Simulation summary

Q: What does r2SCAN+rVV10 give for LiIn2GaSb2Te2 (100) in P-4m2 (remark: may be polar)?
A: The surface energy is 0.56 J/m2.

Q: What does r2SCAN give for Ag4In4(TeO4)(SO4)7 (111) in Cm?
A: The surface energy is 0.41 J/m2.

Task: estimate the r2SCAN+rVV10 result for CdSnSbP (021) in Cc.
Answer: surface energy 0.57 J/m2

Q: What does r2SCAN give for the (011) face of magnesium rhodium beryllium boride Mg2RhBeB5 in Pbam?
A: The surface energy is 1.80 J/m2.